When hexagonal YCuSi(11-20) [P6$_3$/mmc, no. 194] (4.1 Å thick layer) is calculated with DFT (r2SCAN), the VBM depth below vacuum is 3.8 eV.
We ran DFT (PBEsol) on the (11-20) surface of Cd2HgS3 [P3m1] (4.1 Å film) and found that its VBM depth below vacuum is 5.8 eV.
We ran HISS on hexagonal WN$_2$(10-11) [P6$_4$22, no. 181] (7.9 Å thick layer) and found that its VBM depth below vacuum is 6.4 eV.
We ran DFT (PBEsol) on the (11-20) surface of Mg4CdTe5 [R3m] (9.1 Å film) and found that its VBM depth below vacuum is 5.7 eV.
We ran HISS on a free-standing 2D crystal of monoclinic ordered In$_{0.5}$Al$_{0.5}$Cl$_3$ [C2, no. 5] (1 ML) and found that its VBM depth below vacuum is 9.5 eV.
We ran DFT (PBEsol) on monoclinic UAg$_2$Tl$_2$Se$_4$(0 1 0) [C2/m, no. 12] (8.3 Å thick layer) and found that its VBM depth below vacuum is 4.2 eV.
We ran DFT (PBEsol) on rhombohedral Sr$_2$AsCl(11-20) [R-3m, no. 166] (6.7 Å thick layer) and found that its VBM depth below vacuum is 3.4 eV.
We ran DFT (r2SCAN) on a neutral vacant Cl site in a sheet of CaOCl (24 atoms/cell) (remark: doubtful) and found that its VBM depth below vacuum is 6.9 eV.
We ran TASK on monoclinic LiSeAsS(0 1 0) [Cm, no. 8] (7.9 Å thick layer) and found that its VBM depth below vacuum is 5.3 eV.
We ran DFT (PBEsol) on monoclinic SrMg$_3$SnN$_4$(0 1 0) [Cm, no. 8] (6.9 Å thick layer) and found that its VBM depth below vacuum is 4.0 eV.
When monoclinic CsZnBr$_3$(0 0 1) [C2/m, no. 12] (11.6 Å thick layer) is calculated with DFT (PBEsol), the VBM depth below vacuum is 6.3 eV.
We ran EV93 on a free-standing 2D crystal of monoclinic Ti$_2$SnPtSe$_8$ [C2/m, no. 12] (2 ML) and found that its VBM depth below vacuum is 5.1 eV.
We ran DFT (LDA) on monoclinic Sr$_5$N$_2$Se$_2$(1 1 0) [C2/m, no. 12] (9.2 Å thick layer) and found that its VBM depth below vacuum is 3.8 eV.
We ran DFT (PBEsol) on monoclinic KAuS$_3$(0 0 1) [C2/c, no. 15] (3.4 Å thick layer) and found that its VBM depth below vacuum is 5.1 eV.
When the (11-20) surface of CdGaSbTe [R3m] (4.4 Å film) is calculated with hybrid DFT (HSE06), the VBM depth below vacuum is 5.6 eV.
When a (110)-cut slab of PbO$_2$ (approximately 9 Å thick, with S on the outermost O sites) is calculated with DFT (r2SCAN), the VBM depth below vacuum is 6.9 eV.
We ran r²SCAN+D3(BJ) on a free-standing 2D crystal of monoclinic MnCoO$_4$ [C2/m, no. 12] (2 ML) and found that its VBM depth below vacuum is 8.2 eV.
We ran r²SCAN+D3(BJ) on a free-standing 2D crystal of monoclinic BiRhBr$_6$ [C2, no. 5] (2 ML) and found that its VBM depth below vacuum is 6.6 eV.
When trigonal LiMnIrO$_6$(11-20) [P312, no. 149] (10.0 Å thick layer) is calculated with DFT (r2SCAN), the VBM depth below vacuum is 6.9 eV.
When tetragonal BaHAt(1 0 0) [P4/nmm, no. 129] (11.8 Å thick layer) is calculated with DFT (PBEsol), the VBM depth below vacuum is 4.4 eV.
When a free-standing 2D crystal of monoclinic ordered GaSe$_{0.75}$S$_{0.25}$ [Cm, no. 8] (1 ML) is calculated with HSE06@PBE (remark: doubtful), the VBM depth below vacuum is 6.4 eV.
When a free-standing 2D crystal of orthorhombic LiZnCl$_3$ [Cmc2$_1$, no. 36] (1 ML) is calculated with DFT (LDA), the VBM depth below vacuum is 8.0 eV.
When tetragonal RbAuS$_2$(1 0 0) [P4/mbm, no. 127] (15.3 Å thick layer) is calculated with r²SCAN+SOC, the VBM depth below vacuum is 5.5 eV.
When the (11-20) surface of CaSn2Te3 [P-3m1] (4.5 Å film) is calculated with DFT (PBEsol), the VBM depth below vacuum is 4.9 eV.
We ran MS1 on monoclinic MgZn$_3$SSe$_3$(0 1 0) [Cm, no. 8] (10.0 Å thick layer) and found that its VBM depth below vacuum is 6.1 eV.
We ran PBEsol+D3(BJ) on monoclinic Al$_3$B$_2$P$_4$As(0 1 0) [Cm, no. 8] (3.6 Å thick layer) and found that its VBM depth below vacuum is 5.6 eV.
We ran optB88-vdW on orthorhombic Sr$_2$PtH$_6$(1 1 0) [Cmce, no. 64] (10.3 Å thick layer) and found that its VBM depth below vacuum is 3.9 eV.
We ran DFT (r2SCAN) on trigonal BaVRuO$_6$(11-20) [P312, no. 149] (10.2 Å thick layer) (remark: not the ground state) and found that its VBM depth below vacuum is 5.6 eV.
When monoclinic Ca$_2$MoO$_5$(1 0 0) [C2, no. 5] (8.6 Å thick layer) is calculated with hybrid DFT (HSE06), the VBM depth below vacuum is 6.2 eV.
We ran DFT (r2SCAN) on orthorhombic MgPb$_2$SSe$_2$(1 0 0) [Imm2, no. 44] (10.2 Å thick layer) and found that its VBM depth below vacuum is 4.2 eV.
We ran DFT (r2SCAN) on monoclinic CsAlTe$_2$(0 0 1) [C2/c, no. 15] (11.9 Å thick layer) and found that its VBM depth below vacuum is 5.1 eV.
We ran hybrid DFT (HSE06) on orthorhombic PbTe$_2$(0 1 0) [Pnnm, no. 58] (11.8 Å thick layer) and found that its VBM depth below vacuum is 4.4 eV.